Simulation summary

We ran mBEEF on Sn substituting for Cr in CuInCr4S8 (F-43m) (1 in 8) and found that its density of states N(E) averaged over approximately E_F ± 0.4 eV is 0.096 states/eV per atom, its near-E_F spin polarization is -19.83 %, its total spin moment per cell is 20 Bohr magnetons and its largest atomic spin magnetic moment is 3.049 Bohr magnetons.

When Be1 Mn4 Sn7 (Imm2, orthorhombic) (far configuration) is calculated with r²SCAN, the density of states N(E) averaged over approximately E_F ± 0.4 eV is 0.501 states/eV per atom, the near-E_F spin polarization is -23.99 % and the largest atomic spin magnetic moment is 3.776 Bohr magnetons.